Simulation summary

PdN6H12O4 [C2/m, no. 12] was studied in LDA (remark: doubtful: the gap is so narrow that the bands may be crossed or inverted), where its calculated smallest direct gap equals 0.087 eV.